Within r2SCAN, the substitutional Mo-S pair (both on Cu sites) in Cu (Fm$\bar{3}$m) (108-site supercell, 3.92 Å apart, on lattice sites 3.57 Å apart, sharing no host neighbours) (remark: this method missed its lab check on indium's pairs in Cu and Ag; the interaction reaches far, so further shells and periodic images may matter) is found to have an E$_{b}$ (positive if bound) of -0.180 eV.